crystal & case & theory & remark & result \\
\hline
Ir(C2H4)2Cp adsorbed on Ir(211) & - & RPBE//rev-vdW-DF2 & the same calculation in rev-vdW-DF2 missed its lab check; an adsorbate's ring lies on the surface, and has nearly left its metal; some starts fell apart, so it may be short-lived & formation energy (against Ir(C2H4)2Cp(g)) -2.34 eV; E_form (ref. Ir(s), CH4(g), H2(g)) 9.34 eV \\
interstitial H near the interface of Al2O3 on In-terminated InP(001) & 9.1 Å into the InP from interface 1, the upper cation-terminated (001) face of InP against Al2O3, bonded to 1 P at charge +1, bonded to 1 In at charge -1, Fermi level at the VBM of InP, against H2 molecules & DFT-r2SCAN & one site in one model; its depth differs with its charge; not checked against measurements & formation energy, charge state -1 2.39 eV \\
CuCp adsorbed on Al/Cu-terminated θ-CuAl2(101) & - & rev-vdW-DF2 & this method missed its lab check & E_form (ref. Cu(s), CH4(g), H2(g)) 5.10 eV \\
Zr(C2H4)F3 adsorbed on Al-terminated D023-ZrAl3(110) & - & rev-vdW-DF2 & this method missed its lab check & formation energy w.r.t. Zr(s) + CH4(g) + HF(g) + H2(g) -5.22 eV \\
SiH2Cl adsorbed on Si-terminated CoSi2(111) precovered with 2.7 Me-amd per nm² & 1.49 nm² cell, Me-amd: N,N'-dimethylacetamidinate & optB88-vdW//rev-vdW-DF2 & the same calculation in rev-vdW-DF2 missed its lab check on clean surfaces; the layer has a lower arrangement that the search missed & E_form (ref. SiH4(g), HCl(g), H2(g)) -2.33 eV \\
Hf(NH2)Cp2Cl adsorbed on Hf/N-terminated HfN(100) & - & rev-vdW-DF2 & this method missed its lab check & formation energy E_f with respect to solid hafnium and gaseous CH4, HCl, NH3 and H2 4.75 eV \\
CHC(O)CHCC adsorbed on Al/Ru-terminated RuAl(110) & - & RPBE//rev-vdW-DF2 & the same calculation in rev-vdW-DF2 missed its lab check & E_form (ref. CH4(g), H2O(g), H2(g)) 8.10 eV \\
C vacancy near the interface of a SiO2 layer on 4H-SiC(11-20) & 5.3 Å into the 4H-SiC from interface 1, at a site bonded to 4 Si, Fermi level at the VBM of 4H-SiC, against graphite & DFT-HSE06 & one site in one model; not checked against measurements & formation energy, charge state +2 1.61 eV; formation energy, charge state +1 3.14 eV; formation energy, charge state 0 4.73 eV; formation energy, charge state -1 7.55 eV; formation energy, charge state -2 10.33 eV \\
Rh(CH2CHCH2)(CH2CHCH) adsorbed on Al/Rh-terminated RhAl(110) precovered with 11.9 Al per nm² & 1.01 nm² cell & RPBE//rev-vdW-DF2 & the same calculation in rev-vdW-DF2 missed its lab check on clean surfaces & E_form (ref. Rh(s), CH4(g), H2(g)) 6.55 eV; ΔE_ads relative to the clean surface (positive = weaker adsorption) -0.38 eV \\
AlH(CH3) adsorbed on (110)-oriented, Al/Co-terminated CoAl after prior adsorption of 3.3 PF3 per nm² & periodic surface cell of 0.91 square nanometres & RPBE//rev-vdW-DF2 & the same calculation in rev-vdW-DF2 missed its lab check on clean surfaces; a bond is so stretched that an adsorbate may be little more than its pieces & E_f relative to Al(s) and CH4(g) -1.02 eV; ΔE_ads relative to the clean surface (positive = weaker adsorption) 0.10 eV \\
O vacancy near the Al2O3/As-terminated GaAs(001) interface & 4.7 Å into the amorphous Al2O3 from interface 1, the upper As-terminated (001) face of GaAs against Al2O3, at a site bonded to 2 Al, Fermi level at the VBM of GaAs, against O2 molecules & DFT-HSE06 & one site in one model; not checked against measurements & formation energy, charge state +1 6.27 eV; formation energy, charge state 0 5.25 eV \\
interstitial O near the interface of amorphous HfO2 on amorphous InGa3Zn2O8 & 0.3 Å into the amorphous InGa3Zn2O8 from interface 1, bonded to 1 O + 2 Zn at charge +1, bonded to 2 Hf + 2 Zn at charge -2, Fermi level at the VBM of amorphous InGa3Zn2O8, against O2 molecules & DFT-r2SCAN & one site in one model; not converged with the cell's size; not checked against measurements & formation energy, charge state +1 -0.36 eV \\
CH2CH2OH adsorbed on Ru(0001) precovered with 11.8 F per nm² & 1.02 nm² cell & rev-vdW-DF2 & this method missed its lab check on clean surfaces & E_form (ref. CH4(g), H2O(g), H2(g)) 1.63 eV; ΔE_ads relative to the clean surface (positive = weaker adsorption) 0.44 eV \\
Ge vacancy near the GeO2/Ge(001) interface & at a depth of 8.4 Å in the Ge from interface 2, site bound to 4 Ge, Fermi energy at the Ge valence band edge, Ge as reference state & HISS & one site in one model; not checked against measurements & formation energy, charge state 0 3.86 eV; formation energy, charge state -4 6.45 eV \\
interstitial H near the interface of amorphous La2O3 on amorphous SiO2 & 5.5 Å into the amorphous La2O3 from interface 1, bonded to 1 La + 1 O at charge +2, bonded to 4 La at charge -1, Fermi level at the VBM of amorphous La2O3, against H2 molecules & HISS & one site in one model; includes a wider rearrangement of the stack; not converged with the cell's size; its depth differs with its charge; not checked against measurements & formation energy, charge state +1 -3.97 eV \\
interstitial H near the interface of Al2O3 on In0.5Ga0.5As(110) & 0.1 Å into the In0.5Ga0.5As from interface 2, the lower (110) face of In0.5Ga0.5As against Al2O3, bonded to 1 As at charge +1, bonded to 1 Ga at charge -1, Fermi level at the VBM of In0.5Ga0.5As, against H2 molecules & HISS & one site in one model; not checked against measurements & formation energy, charge state 0 1.08 eV; formation energy, charge state -1 1.35 eV \\
SiH2Cl on silicon-terminated tetragonal MoSi2(112) with a pre-existing C6H6 coverage of 1.8 per nm² & periodic surface cell of 1.65 square nanometres & RPBE//rev-vdW-DF2 & the same calculation in rev-vdW-DF2 missed its lab check on clean surfaces & E_form (ref. SiH4(g), HCl(g), H2(g)) -0.85 eV \\
SiCl3 on Si-precovered (13.4 nm⁻²) Ni-terminated δ-Ni2Si(100), b<a<c & periodic surface cell of 1.05 square nanometres & RPBE//rev-vdW-DF2 & the same calculation in rev-vdW-DF2 missed its lab check on clean surfaces; the surface itself rearranges & E_form (ref. HCl(g), SiH4(g), H2(g)) -2.50 eV; ΔE_ads relative to the clean surface (positive = weaker adsorption) 0.31 eV \\
CCHCHCCO on Pt(111) & - & r²SCAN+rVV10//rev-vdW-DF2 & the same calculation in rev-vdW-DF2 missed its lab check & E_form (ref. CH4(g), H2O(g), H2(g)) 6.48 eV \\
oxygen interstitial defect in a-Ga-Zn-O, Ga/Zn = 1/1 & at a site where it rests at charge 0 as a peroxide ion, with O bonded to Zn at 1.96 Å, Zn at 2.07 Å, and O bonded to Zn at 2.03 Å, Zn at 2.16 Å, Zn at 2.19 Å, Zn at 2.42 Å, Fermi level at the conduction band minimum, against ½O2 & DFT-r2SCAN & a learned potential made the glass; not checked against measurements, and a related check on crystals missed; one site in one model; may include the glass's own relaxation & formation energy of the defect in the 0 charge state 0.72 eV; formation energy of the defect in the -2 charge state -2.04 eV \\
interstitial oxygen near the interface between amorphous Al2O3 and monolayer MoS2 & 2.1 Å into the amorphous Al2O3 from interface 1, bonded to 1 Al + 1 O at charge +2, bonded to 2 Al + 1 H at charge -2, Fermi level at the VBM of monolayer MoS2, against O2 molecules & HSE06+D3(BJ) & one site in one model; not checked against measurements & formation energy, charge state 0 1.11 eV \\
AlH adsorbed on Al/Cu-terminated η2-CuAl(001) (axes b < c < a) & - & r²SCAN+rVV10//rev-vdW-DF2 & the same calculation in rev-vdW-DF2 missed its lab check & E_f relative to Al(s) and H2(g) -0.11 eV \\
H interstitial near the Si2N2O–Si(001) interface & 4.5 Å into the amorphous Si2N2O from interface 2, bonded to 1 N at charge +1, bonded to 1 N at charge -1, Fermi level at the VBM of Si, against H2 molecules & HISS & one site in one model; its depth differs with its charge; not checked against measurements & formation energy, charge state +1 -1.57 eV \\
atomic Si adsorbed on Si-terminated tetragonal WSi2(112) precovered with 14.5 Si per nm² & 1.24 nm² cell & optB88-vdW//rev-vdW-DF2 & the same calculation in rev-vdW-DF2 missed its lab check on clean surfaces; the search may have missed a lower arrangement of the layer & formation energy ΔE_f with respect to gaseous SiH4 and H2 -0.09 eV; ΔE_ads relative to the clean surface (positive = weaker adsorption) -0.10 eV \\